We ran PBE0-D3(BJ) on the gas-phase reaction WCl(NMe2)5 → W(NMe2)5 + Cl and found that its W-Cl distance to the leaving ligand in the reactant is 2.477 Å, its total Wiberg-Mayer bond order to the leaving ligand is 0.52, its relaxed force constant of the bond that breaks is 104 N/m, its Bader charge on the leaving ligand in the reactant is -0.68 e and its electronic dissociation energy to unrelaxed fragments is 451 kJ/mol.